RbGaH4 (F-43m) ((111) in-plane biaxial strain of +1%) was studied in HSE06, where its calculated smallest direct gap equals 6.078 eV. Within r2SCAN, BaSbAsO6 (P312) (remark: doubtful) is found to have a hole mass (harmonic mean over directions) of 3.088 m_e. Within MS-PBEl, ScIn2AlN4 (Pmm2) is found to have a calculated smallest direct gap of 1.301 eV. Within r²SCAN+D3(BJ), CaSbS2Br (C2/m) is found to have a calculated band gap of 1.82 eV.